DFT results

formula	symmetry	system	theory	result
LaLuAl2O6	P21/m	temperature: 300	DFT-r2SCAN	κ<sub>ph</sub> anisotropy ratio (max/min, 300 K, r2SCAN-BTE) 1.19; fraction of the phonon thermal conductivity carried by interband tunneling at room temperature (r2SCAN BTE) 11 %; r2SCAN BTE 4ph share of heat-carrying phonon scattering at room temperature 8 %
BePdS2	P-4m2	-	DFT-r2SCAN	κ<sub>ph</sub> anisotropy ratio (max/min, 300 K, r2SCAN-BTE) 3.87; smallest principal value of the lattice thermal conductivity tensor at room temperature from the Boltzmann transport equation with r²SCAN 11.85 W/mK; ⟨Γ/ω⟩ (phonon BTE, r2SCAN, 300 K) 0.4 %; lattice thermal conductivity along the most conductive direction at room temperature (BTE, r2SCAN) 45.86 W/mK; thermal-conductivity-weighted median phonon mean free path at room temperature from r2SCAN BTE calculations 98.7 nm; isotopically pure average lattice thermal conductivity at room temperature (r2SCAN, BTE) 37.80 W/mK
trigonal SrZn<sub>2</sub>P<sub>2</sub>	#164	-	DFT-r2SCAN	κ<sub>ph</sub> anisotropy ratio (max/min, 300 K, r2SCAN-BTE) 1.50; smallest principal value of the lattice thermal conductivity tensor at room temperature from the Boltzmann transport equation with r²SCAN 5.94 W/mK; ⟨Γ/ω⟩ (phonon BTE, r2SCAN, 300 K) 2.1 %; lattice thermal conductivity along the most conductive direction at room temperature (BTE, r2SCAN) 8.93 W/mK; thermal-conductivity-weighted median phonon mean free path at room temperature from r2SCAN BTE calculations 52.1 nm; isotopically pure average lattice thermal conductivity at room temperature (r2SCAN, BTE) 8.34 W/mK
marcasite iron disulphide	-	-	DFT-r2SCAN	κ<sub>ph</sub> anisotropy ratio (max/min, 300 K, r2SCAN-BTE) 1.54; smallest principal value of the lattice thermal conductivity tensor at room temperature from the Boltzmann transport equation with r²SCAN 48.61 W/mK; ⟨Γ/ω⟩ (phonon BTE, r2SCAN, 300 K) 0.2 %; lattice thermal conductivity along the most conductive direction at room temperature (BTE, r2SCAN) 75.00 W/mK; thermal-conductivity-weighted median phonon mean free path at room temperature from r2SCAN BTE calculations 58.3 nm; isotopically pure average lattice thermal conductivity at room temperature (r2SCAN, BTE) 64.07 W/mK
OsTe2	Pnnm	-	DFT-r2SCAN	κ<sub>ph</sub> anisotropy ratio (max/min, 300 K, r2SCAN-BTE) 1.59; smallest principal value of the lattice thermal conductivity tensor at room temperature from the Boltzmann transport equation with r²SCAN 24.47 W/mK; ⟨Γ/ω⟩ (phonon BTE, r2SCAN, 300 K) 0.2 %; lattice thermal conductivity along the most conductive direction at room temperature (BTE, r2SCAN) 38.89 W/mK; thermal-conductivity-weighted median phonon mean free path at room temperature from r2SCAN BTE calculations 85.3 nm; isotopically pure average lattice thermal conductivity at room temperature (r2SCAN, BTE) 33.67 W/mK